Within TASK, CuFeSe3 [No. 148] is found to have a net moment of 0.00 μB/atom. Within HSE12s, MgScRhPt [F-43m] is found to have a density of states within about 0.4 eV of the Fermi level of 0.430 states/eV per atom.